Crystal, Space group, System, Theory, Result
InB2P2As, I-4m2, "C_P, on 1 of 10 sublattice sites", WC, DOS near E_F (about ±0.4 eV) 0.127 states/eV per atom
ZrTi2VSi4, Pmmm, -, DFT-PBEsol, cell volume per atom 14.6 A^3/atom